Ti$_8$WSn$_2$ (space group Immm, #71) by r2SCAN => net spin moment 0.00 μB per atom
C22H30N4O2 (space group P-1) by r2SCAN+rVV10 => average net Bader charge per C atom 0.21 e, average net Bader charge per H atom 0.07 e, average net Bader charge per O atom -1.22 e, average net Bader charge per N atom -1.07 e
ordered GeBr$_{1.5}$Cl$_{0.5}$ (space group C2/m, #12) by r2SCAN+rVV10 => effective hole mass along a direction 5° from the a axis 1.1 m_e, effective mass of holes at 5° to the ab-plane normal 1.7 m_e, hole effective mass along the b axis 2.0 m_e
ScTi$_2$ (space group P-62m, #189) by r2SCAN => orbital-resolved DOS at E$_F$ for Sc 3d (eV⁻¹ per Sc atom) 0.48, orbital-resolved DOS at E$_F$ for Ti 3d (eV⁻¹ per Ti atom) 0.65
Sc6PtCu2 (space group Immm) by r2SCAN => density of states at the Fermi energy including spin-orbit interaction 0.86 per eV per atom, binding energy per atom relative to free atoms (SOC included) 4.55 eV atom⁻¹
Ag$_2$CoScF$_7$ (space group Imma, #74) by HSE06 => calculated E$_g$ (direct) 3.09 eV
CdSn$_2$Br$_6$ (space group R-3m, #166) by r2SCAN+rVV10 => calculated direct band gap with SOC 2.27 eV
Sc$_2$TiPt$_2$In$_3$ (space group Amm2, #38) by r2SCAN => spectral extent of optical hyperbolicity 0.00 eV, average interband contribution to Im(ε) in the 800–2500 nm range 37
La$_5$Pt$_4$AuAl$_{15}$ (space group I4mm, #107) by r2SCAN => bulk modulus K 96 GPa
C$_{19}$H$_{24}$N$_4$O$_2$ (space group P1, #1) by r2SCAN+rVV10 => E(VB) − E(VB−1) 0.21 eV
Sr$_3$NiNb$_2$O$_9$ (strontium nickel niobate) (space group P-3m1, #164) by r2SCAN+U => E$_{form}$ -3.04 eV atom⁻¹
Na$_2$YNpSe$_4$ (space group P2/m, #10) by r2SCAN+rVV10 => EFG V$_{zz}$ (Y) 0.93 ×10²¹ V/m², EFG asymmetry parameter η at the Y site 0.03
Ni12AlSn3 (space group P4/mmm) by r2SCAN => E$_{form}$ -0.20 eV atom⁻¹
Sr$_4$Mn$_3$O$_{10}$ (space group Cmce, #64) by r2SCAN+U => Neel temperature 26 K, magnetic ordering temperature in the mean-field approximation 98 K, Curie–Weiss temperature -124 K
Rb2CeCl4F2 (space group No. 12) by r2SCAN+rVV10 => EFG V$_{zz}$ (Cl) 3.71 ×10²¹ V/m², EFG asymmetry parameter η at the Cl site 0.83, absolute value of the nuclear quadrupole coupling constant of chlorine 7.34 MHz, highest Cl NQR frequency 4.07 MHz, EFG V$_{zz}$ (F) 2.62 ×10²¹ V/m², EFG asymmetry parameter η at the F site 0.41
Nb$_3$Ru$_5$B$_2$ (space group P4/mbm, #127) by r2SCAN => reflectance at 450 nm 59 %, reflectance at 550 nm 58 %, reflectance at 633 nm 57 %, reflectance at 650 nm 57 %
Pd$_8$GaSn$_2$ (space group Immm, #71) by r2SCAN => Pd–Ga nearest-neighbor distance 2.46 Å, Pd–Sn nearest-neighbor distance 2.71 Å, nearest-neighbour spacing d(Pd–Pd) 2.75 Å
RhPd$_8$ (space group I4/mmm, #139) by r2SCAN => bulk modulus K 190 GPa
Ti$_2$PdCu$_2$Zn$_2$ (space group R-3m, #166) by r2SCAN => Zn 3d orbital occupancy per atom 9.9, occupied Zn 3d band center relative to the Fermi level -7.47 eV
ZrNbW (space group Imma, #74) by r2SCAN => 400–700 nm absorption cross section per volume of a sphere in water in the small-particle limit 10 μm²/μm³, 700–1350 nm absorption cross section per volume of a sphere in water in the small-particle limit 4.1 μm²/μm³
Rh9IrZn2 (space group P4/mmm) by r2SCAN => calculated energy gap 0.00 eV
C$_8$H$_{11}$Cl$_2$CuN$_2$ (space group P-1, #2) by r2SCAN+rVV10 => hole effective mass at 7 degrees from the crystallographic c direction 17 m_e, effective hole mass along a direction tilted 15° from the normal to the b–c plane 34 m_e
Ag$_2$CdSnS$_4$ (space group Pc, #7), recoil-free γ-ray resonance absorption by tin-119 by r2SCAN+rVV10 => Sn isomer shift δ (vs. CaSnO$_3$ or SnO$_2$) 1.39 mm/s, Mössbauer quadrupole splitting of tin 0.07 mm/s, EFG V$_{zz}$ (Sn) -0.74 ×10²¹ V/m², EFG asymmetry parameter η at the Sn site 0.63
ordered Hf$_{0.5}$Zr$_{0.5}$PtCuIn (space group P-4m2, #115) by r2SCAN => average net Bader charge per Hf atom 1.71 e, average net Bader charge per Zr atom 1.66 e, average net Bader charge per Pt atom -1.69 e, average net Bader charge per Cu atom -0.36 e, average net Bader charge per In atom 0.36 e